DFT results

MACE-MPA-0 (machine-learned potential) run on SrCa2Ga2 (space group P4/mbm) (remark: doubtful: it relaxed to a cell whose proportions differ from the given one's by over 8%) finished: arithmetic mean of the Voigt and Reuss shear moduli = 16.84 GPa, polycrystalline Young's modulus (Hill) = 42.24 GPa, C11 = 54.92 GPa, C12 = 17.44 GPa, C13 = 21.00 GPa, C33 = 33.98 GPa